Simulation summary

We ran HSE on LuSeO3F (P21/m) (on the lattice of InSeO3F) and found that its theoretical smallest direct gap is 5.363 eV.
We ran DFT-LDA on beta-germanium(IV) nitride (-2% biaxial strain in the (10-10) plane) and found that its theoretical smallest direct gap is 2.373 eV.
When Sr6SiGeO2 (Imm2) (at 1 GPa) is calculated with revPBE0, the theoretical smallest direct gap is 1.262 eV.
When HfBa2S2Se2 (I4/mmm) is calculated with GGA-PBEsol, the theoretical smallest direct gap is 0.489 eV.
We ran LC-ωPBE on Al3CuAs2Se2 (P-4m2) and found that its theoretical smallest direct gap is 6.715 eV.
When Sc3AlN4 (R-3m) (+2% biaxial strain in the (0001) plane) is calculated with GGA-PBEsol (remark: doubtful: the gap is so narrow that the bands may be crossed or inverted), the theoretical smallest direct gap is 1.439 eV.
When Ga5NP4 (I-4) is calculated with RS-DDH, the theoretical smallest direct gap is 2.162 eV.
We ran evGW@r2SCAN on Cd3S2Te (Imm2) and found that its theoretical smallest direct gap is 1.767 eV.
When Pb2Ag4S2Te3Se (P1) is calculated with HISS (remark: doubtful), the theoretical smallest direct gap is 0.388 eV.
When HgMgO2 (R-3m) is calculated with GGA-PBEsol, the theoretical smallest direct gap is 2.326 eV.
When Nb2HfO7 (Pa-3) is calculated with HSE, the theoretical smallest direct gap is 5.295 eV.
When Al3GaSb4 (P-4m2) is calculated with AM05, the theoretical smallest direct gap is 0.853 eV.